DFT results

Calculations on vacancy-ordered double perovskite rubidium hexachloroplatinate with LDA yield an average electron effective mass of 0.69 m_0. Calculations on CaBa3Te4 (space group P4/mmm, tetragonal) with r2SCAN yield an average electron effective mass of 0.39 m_0.